{"formula": "bromine-doped 2H-MoTe2 (P63/mmc) at a doping concentration of 1.6×10²¹ cm⁻³ (6.25% of Te sites)", "case": "3D bulk layered phase, charge-neutral ordered dopants, undoped r2SCAN+rVV10 cell, dopant site with only a mirror plane (m), no spin-orbit", "xc": "TASK on r2SCAN+rVV10 geometries", "remark": "not checked against measurements; another form is close in energy, and other methods may prefer it", "ΔE_VBM (doped minus undoped, host cores aligned) [eV]": -0.062, "retained spectral weight at the valence band maximum (VBM) [%]": 94, "VBM weight on Br [%]": 0.5, "VBM spin splitting (minority − majority) [eV]": 0.076}
{"formula": "Zn2SnO4 (P4122) with Zr on 6.25% of the Zn sites (1.5×10²¹ cm⁻³)", "case": "periodic array of neutral dopants, site beside 6 O, at the undoped r2SCAN lattice, site symmetry 2, no spin-orbit coupling", "xc": "HSE06 on r2SCAN geometries", "remark": "not checked against measurements; another form is close in energy, and other methods may prefer it", "ΔE_VBM (doped minus undoped, host cores aligned) [eV]": -0.102, "retained spectral weight at the valence band maximum (VBM) [%]": 84, "VBM weight on Zr [%]": 0.2, "change in CBM energy due to doping, with the host atom cores as reference [eV]": -0.308, "spectral weight retained by the conduction band edge [%]": 97, "proportion of the CBM wavefunction residing on Zr [%]": 1.0}
{"formula": "substitutionally Si-doped Zn2SnO4 (P4122) (25% of Sn sites, 3.1×10²¹ cm⁻³)", "case": "periodically repeated neutral dopants, lattice constants fixed at the undoped r2SCAN values, no SOC", "xc": "HSE06 on r2SCAN geometries", "remark": "not checked against measurements", "ΔE_VBM (doped minus undoped, host cores aligned) [eV]": 0.116, "retained spectral weight at the valence band maximum (VBM) [%]": 91, "VBM weight on Si [%]": 0.1, "change in CBM energy due to doping, with the host atom cores as reference [eV]": 0.104, "spectral weight retained by the conduction band edge [%]": 99, "proportion of the CBM wavefunction residing on Si [%]": 2.7}
{"formula": "P-4m2 phase of GaAlAs2 in which oxygen substitutes for 6.25% of the arsenic atoms (1.4×10²¹ dopants per cm³)", "case": "ordered alloy, periodic array of neutral dopants, at the undoped r2SCAN lattice, site symmetry mm2, no spin-orbit coupling", "xc": "LAK on r2SCAN geometries", "remark": "not checked against measurements; another form is close in energy, and other methods may prefer it", "ΔE_VBM (doped minus undoped, host cores aligned) [eV]": -0.150, "retained spectral weight at the valence band maximum (VBM) [%]": 80, "VBM weight on O [%]": 1.9, "VBM spin splitting (minority − majority) [eV]": 0.029}
{"formula": "heavily doped AlAs (F-43m) with 3.12% substitution of As by Se ([Se] = 6.8×10²⁰ cm⁻³)", "case": "periodically repeated neutral dopants, lattice constants fixed at the undoped r2SCAN values, no SOC", "xc": "LAK on r2SCAN geometries", "remark": "not checked against measurements", "ΔE_VBM (doped minus undoped, host cores aligned) [eV]": -0.060, "retained spectral weight at the valence band maximum (VBM) [%]": 98, "VBM weight on Se [%]": 1.1, "change in CBM energy due to doping, with the host atom cores as reference [eV]": -0.041, "spectral weight retained by the conduction band edge [%]": 98, "proportion of the CBM wavefunction residing on Se [%]": 2.8}
{"formula": "SnO2 (P42/mnm) with Pb on 2.08% of the Sn sites (5.7×10²⁰ cm⁻³)", "case": "periodic array of neutral dopants, at the undoped r2SCAN lattice, no spin-orbit coupling", "xc": "TASK on r2SCAN geometries", "remark": "not checked against measurements", "ΔE_VBM (doped minus undoped, host cores aligned) [eV]": -0.006, "retained spectral weight at the valence band maximum (VBM) [%]": 100, "VBM weight on Pb [%]": 0.0, "change in CBM energy due to doping, with the host atom cores as reference [eV]": -0.110, "spectral weight retained by the conduction band edge [%]": 95, "proportion of the CBM wavefunction residing on Pb [%]": 7.1}
{"formula": "cubic SrTiO3 (Pm-3m) with Si on 12.5% of the Ti sites (2.1×10²¹ cm⁻³)", "case": "periodic array of neutral dopants, at the undoped r2SCAN lattice, no spin-orbit coupling", "xc": "TASK on r2SCAN geometries", "remark": "not checked against measurements", "ΔE_VBM (doped minus undoped, host cores aligned) [eV]": 0.125, "retained spectral weight at the valence band maximum (VBM) [%]": 98, "VBM weight on Si [%]": 0.0, "change in CBM energy due to doping, with the host atom cores as reference [eV]": 0.025, "spectral weight retained by the conduction band edge [%]": 70, "proportion of the CBM wavefunction residing on Si [%]": 0.0}
{"formula": "γ-InSe (R3m) with As on 3.12% of the Se sites (5.3×10²⁰ cm⁻³)", "case": "bulk layered crystal, periodic array of neutral dopants, site beside 3 In (in its layer's lower half, along z), at the undoped r2SCAN+rVV10 lattice, site symmetry 3m, no spin-orbit coupling", "xc": "r2SCAN on r2SCAN+rVV10 geometries", "remark": "not checked against measurements; another form is close in energy, and other methods may prefer it", "ΔE_VBM (doped minus undoped, host cores aligned) [eV]": 0.133, "retained spectral weight at the valence band maximum (VBM) [%]": 90, "VBM weight on As [%]": 7.7, "change in CBM energy due to doping, with the host atom cores as reference [eV]": 0.055, "spectral weight retained by the conduction band edge [%]": 99, "proportion of the CBM wavefunction residing on As [%]": 1.1}
{"formula": "In2O3 (Ia-3) at a substitutional Br doping level of 1.9×10²¹/cm³ (4.17% of O positions)", "case": "periodically repeated neutral dopants, lattice constants fixed at the undoped r2SCAN values, no SOC", "xc": "TASK on r2SCAN geometries", "remark": "not checked against measurements", "ΔE_VBM (doped minus undoped, host cores aligned) [eV]": -0.049, "retained spectral weight at the valence band maximum (VBM) [%]": 92, "VBM weight on Br [%]": 2.0, "change in CBM energy due to doping, with the host atom cores as reference [eV]": -0.107, "spectral weight retained by the conduction band edge [%]": 95, "proportion of the CBM wavefunction residing on Br [%]": 1.8}
{"formula": "heavily doped InSb (F-43m) with 6.25% substitution of Sb by N ([N] = 9.0×10²⁰ cm⁻³)", "case": "ordered neutral dopants, r2SCAN+rVV10 lattice parameters of the pristine host, spin-orbit coupling neglected", "xc": "LAK on r2SCAN geometries", "remark": "not checked against measurements; the doped cell's gap is inverted; the doped cell is a semimetal", "ΔE_VBM (doped minus undoped, host cores aligned) [eV]": -0.074, "retained spectral weight at the valence band maximum (VBM) [%]": 85, "VBM weight on N [%]": 2.1, "change in CBM energy due to doping, with the host atom cores as reference [eV]": -0.825, "spectral weight retained by the conduction band edge [%]": 66, "proportion of the CBM wavefunction residing on N [%]": 4.4}
{"formula": "ZnSe (F-43m) with a substitutional aluminum concentration of 1.4×10²¹ cm⁻³ (6.25% of the zinc sublattice)", "case": "periodically repeated neutral dopants, lattice constants fixed at the undoped r2SCAN values, no SOC", "xc": "LAK on r2SCAN geometries", "remark": "not checked against measurements", "ΔE_VBM (doped minus undoped, host cores aligned) [eV]": -0.123, "retained spectral weight at the valence band maximum (VBM) [%]": 95, "VBM weight on Al [%]": 0.3, "change in CBM energy due to doping, with the host atom cores as reference [eV]": -0.100, "spectral weight retained by the conduction band edge [%]": 99, "proportion of the CBM wavefunction residing on Al [%]": 3.5}